spinel CdCr2Se4 in Fd-3m / DFT (PBEsol) / formation energy from the elements -0.50 eV atom⁻¹
ordered W$_{0.5}$Mo$_{0.5}$S$_{1.5}$Se$_{0.5}$ in Cm, two-dimensional (2D) nanosheet, 1 ML / PBE+D3(BJ) / formation energy from the elements -0.79 eV atom⁻¹
full-Heusler NbFe$_2$Al in Fm$\bar{3}$m / DFT (PBE) / formation energy from the elements -0.40 eV atom⁻¹
ordered In$_{0.625}$Ga$_{0.125}$Al$_{0.25}$P$_{0.75}$Sb$_{0.25}$ in Fmm2 / r2SCAN meta-GGA / formation energy from the elements -0.38 eV atom⁻¹
InAlS$_3$ in R32 / PBE+D2 (remark: doubtful: it includes the strain energy of another functional's geometry) / formation energy from the elements -0.76 eV atom⁻¹
Co$_3$NiO$_6$ in R3 / r2SCAN meta-GGA (remark: doubtful: it includes the strain energy of another functional's geometry) / formation energy from the elements -1.25 eV atom⁻¹
In2AlAs3 in I-4m2 / DFT (PBE) / formation energy from the elements -0.31 eV atom⁻¹
Sn$_2$GeCSi$_4$O$_{16}$ in C2 / MACE-MPA-0 (machine-learned potential) / formation energy from the elements -2.17 eV atom⁻¹
rhombohedral MgSiTe3 in R3m, no. 160, nanosheet, 1L / DFT-LDA (remark: doubtful: it includes the strain energy of another functional's geometry) / formation energy from the elements -0.13 eV atom⁻¹
cadmium oxide in F$\bar{4}$3m / SevenNet-0 (machine-learned potential) / formation energy from the elements -1.03 eV atom⁻¹ [lab value: CdO (cubic, Fm-3m): formation enthalpy -258.4 kJ/mol (298 K)]
ReWMo$_2$P$_4$I$_4$ in Pm / r2SCAN meta-GGA (remark: doubtful: it includes the strain energy of another functional's geometry) / formation energy from the elements 0.03 eV atom⁻¹
Ga$_2$C$_3$N$_6$ in R$\bar{3}$c / DFT (PBEsol) / formation energy from the elements -0.04 eV atom⁻¹
ZrSnSSe$_3$ in Cm, two-dimensional (2D) nanosheet, 1 ML / PBE+D3(BJ) / formation energy from the elements -0.80 eV atom⁻¹
Si$_3$CGe$_2$ in Imm2 / DFT (PBE) (remark: doubtful: it includes the strain energy of another functional's geometry) / formation energy from the elements 0.18 eV atom⁻¹
Ni$_2$Al$_5$ in R$\bar{3}$m / MACE-MPA-0 (machine-learned potential) / formation energy from the elements -0.26 eV atom⁻¹
ordered Cd$_{0.25}$Hg$_{0.75}$I$_{0.5}$Br$_{1.5}$ in Pmm2 / DFT-LDA / formation energy from the elements -0.80 eV atom⁻¹
Cu$_5$As$_2$O$_{10}$ in P$\bar{1}$ / r2SCAN meta-GGA (remark: doubtful) / formation energy from the elements -0.99 eV atom⁻¹
ordered W$_{0.5}$Mo$_{1.5}$N in Imm2 / DFT (PBE) (remark: doubtful: it includes the strain energy of another functional's geometry) / formation energy from the elements -0.24 eV atom⁻¹
SnBiSbTe$_4$ in R3m / r2SCAN meta-GGA (remark: doubtful: it includes the strain energy of another functional's geometry) / formation energy from the elements -0.22 eV atom⁻¹
Al$_4$N$_3$P in P3m1 / PET-MAD-S 1.6 (machine-learned potential) / formation energy from the elements -1.18 eV atom⁻¹
double perovskite Rb$_2$AgSbCl$_6$ / r2SCAN meta-GGA / formation energy from the elements -1.46 eV atom⁻¹
ordered InGaSb$_{0.5}$As$_{0.5}$Bi in R3m / PET-OMAD-S (machine-learned potential) / formation energy from the elements -0.01 eV atom⁻¹
ordered Ta$_{0.25}$Nb$_{0.75}$N in Imm2 / DFT-LDA (remark: doubtful: it includes the strain energy of another functional's geometry) / formation energy from the elements -1.50 eV atom⁻¹
SnZnTeSe in R3m / rev-vdW-DF2 / formation energy from the elements -0.41 eV atom⁻¹
TaWMo in Cmmm / DFT (PBEsol) / formation energy from the elements -0.11 eV atom⁻¹
ordered Sn$_{0.25}$Ge$_{0.5}$Si$_{0.25}$ in Cm / SevenNet-l3i5 (machine-learned potential) / formation energy from the elements 0.06 eV atom⁻¹
orthorhombic GeS in Pnma / TPSS (remark: doubtful: it includes the strain energy of another functional's geometry) / formation energy from the elements -0.31 eV atom⁻¹ [lab value: formation enthalpy -69 kJ/mol (298 K)]
AgCuIn$_4$ in I422 / DFT (PBEsol) / formation energy from the elements -0.02 eV atom⁻¹
Ti2ZrVGe2Si6 in C222 / r2SCAN meta-GGA / formation energy from the elements -0.42 eV atom⁻¹
ordered RuP$_{0.5}$As$_{0.5}$ in Pmc2$_1$ / DFT (PBEsol) (remark: doubtful: it includes the strain energy of another functional's geometry) / formation energy from the elements -0.37 eV atom⁻¹
InLiO in P4/mmm / DFT (PBE) / formation energy from the elements -1.15 eV atom⁻¹
ordered Sn$_{0.5}$Si$_{0.5}$ in Imm2 / DFT (PBEsol) (remark: doubtful: it includes the strain energy of another functional's geometry) / formation energy from the elements 0.20 eV atom⁻¹